{"formula": "K2ZnSe2", "sg": "Ibam", "xc": "r2SCAN+D3(BJ)", "V/N [Å3/atom]": 28.6}
{"formula": "InVSe2", "sg": "P-6m2", "xc": "HSE", "V/N [Å3/atom]": 21.1}